Simulation summary

| formula | system | theory | remark | result |
|---|---|---|---|---|
| amorphous SiO2 surface bearing 4.1 OH groups per nm² | reaction O-[C10H23Si]* + HfCl4 → O-HfCl3* + [C10H23Si]Cl at a full inhibitor layer of (dimethylamino)dimethyl(octyl)silane (bound by SiMe2(nOct)(NMe2) + H* → SiC10H23* + C2H7N; 2.8 per nm²), less one molecule per cell,, lateral cell area 1.45 nm², under 10 Pa of gas | transition-state theory on rev-vdW-DF2//r2SCAN+rVV10 | not checked against measurements; an unconfirmed saddle; one patch of a glass that a learned potential made; the reference layer relaxed to a lower form; the separated products may be too high; the slab has a lower form; with estimated vibrations | log₁₀ of the net reaction rate per surface site (s⁻¹) at 150 °C, side reactions ignored -16.7; log₁₀ of the net reaction rate per surface site (s⁻¹) at 250 °C, side reactions ignored -13.6; log₁₀ of the net reaction rate per surface site (s⁻¹) at 350 °C, side reactions ignored -11.5 |
| bare Ru(0001) | reaction Ru(tmm)(CO)3 → Ru(tmm)(CO)2* + CO* (Ru(tmm)(CO)3 = tricarbonyl(trimethylenemethane)ruthenium) at a full inhibitor layer of 1,2-ethanedithiol (bound by ethanedithiol → C2H5S2* + ½ H2; 3.2 per nm²), 1.57 nm² cell, gas at 10 Pa | transition-state theory on rev-vdW-DF2//r2SCAN+rVV10 | not checked against measurements; from a constrained structure, not a true saddle; the inhibitors move aside, over an unknown barrier; the product can fall back, so it assumes a further step that takes 1 s; the top may be a constrained point on the way into the layer; with estimated vibrations | log₁₀ of the net reaction rate per surface site (s⁻¹) at 150 °C, side reactions ignored -1.5; log₁₀ of the net reaction rate per surface site (s⁻¹) at 250 °C, side reactions ignored -3.9; log₁₀ of the net reaction rate per surface site (s⁻¹) at 350 °C, side reactions ignored -5.5 |
| bare TiN(100) | reaction Ru(tmm)(CO)3 → Ru(tmm)(CO)2* + CO* (Ru(tmm)(CO)3 = tricarbonyl(trimethylenemethane)ruthenium) at a full inhibitor layer of CF3C2H4SH (bound by CF3C2H4SH → C3H4SF3* + ½ H2; 5.6 per nm²), 1.78 nm² cell, gas at 10 Pa | transition-state theory on rev-vdW-DF2//r2SCAN+rVV10 | not checked against measurements; from a constrained structure, not a true saddle; the final products' energy is unknown; with estimated vibrations | log₁₀ of the net reaction rate per surface site (s⁻¹) at 150 °C, side reactions ignored -104.9; log₁₀ of the net reaction rate per surface site (s⁻¹) at 250 °C, side reactions ignored -85.3; log₁₀ of the net reaction rate per surface site (s⁻¹) at 350 °C, side reactions ignored -72.0 |
| chlorinated monoclinic HfO2(-111), with 2.3 terminal Cl and 6.9 bridging Cl per nm² | reaction Cl* + Hf(MeCp)2Me(OMe) → Me* + Hf(MeCp)2Cl(OMe) (Hf(MeCp)2Me(OMe) = methoxo(methyl)bis(methylcyclopentadienyl)hafnium), 1.31 nm² cell, gas at 10 Pa | transition-state theory on HSE06-D3(BJ)//r2SCAN+rVV10 | r2SCAN+rVV10 missed its lab check on sticking probabilities; includes the strain of a crowded layer | log₁₀ of the net reaction rate per surface site (s⁻¹) at 150 °C, side reactions ignored -14.0; log₁₀ of the net reaction rate per surface site (s⁻¹) at 250 °C, side reactions ignored -12.1; log₁₀ of the net reaction rate per surface site (s⁻¹) at 350 °C, side reactions ignored -10.8; log₁₀ of the net reaction rate per surface site (s⁻¹) at 450 °C, side reactions ignored -9.9 |
| bare W(110) surface | reaction Hf(NMe2)4 → C8H23HfN4* + H* (by C-H scission; Hf(NMe2)4 = tetrakis(dimethylamido)hafnium) at a full inhibitor layer of 1-octanethiol (bound by OctSH → C8H17S* + ½ H2; 6.1 per nm²), less one molecule per cell,, lateral cell area 1.48 nm², under 10 Pa of gas | transition-state theory on r2SCAN+rVV10 | not checked against measurements; from a constrained structure, not a true saddle; the final products' energy is unknown; the inhibitors move aside, over an unknown barrier; with estimated vibrations | log₁₀ of the net reaction rate per surface site (s⁻¹) at 150 °C, side reactions ignored -58.5; log₁₀ of the net reaction rate per surface site (s⁻¹) at 250 °C, side reactions ignored -48.6; log₁₀ of the net reaction rate per surface site (s⁻¹) at 350 °C, side reactions ignored -41.9 |
| bare Cu(100) surface | reaction Hf(NMe2)4 → Hf(NMe2)3* + NMe2* (Hf(NMe2)4 = tetrakis(dimethylamido)hafnium) at a full inhibitor layer of aniline (bound by aniline → C6H6N* + ½ H2; 3.9 per nm²), less one molecule per cell,, lateral cell area 1.01 nm², under 10 Pa of gas | transition-state theory on r2SCAN+rVV10 | not checked against measurements; the product can fall back, so it assumes a further step that takes 1 s; with estimated vibrations | log₁₀ of the net reaction rate per surface site (s⁻¹) at 150 °C, side reactions ignored -20.7; log₁₀ of the net reaction rate per surface site (s⁻¹) at 250 °C, side reactions ignored -20.3; log₁₀ of the net reaction rate per surface site (s⁻¹) at 350 °C, side reactions ignored -20.0 |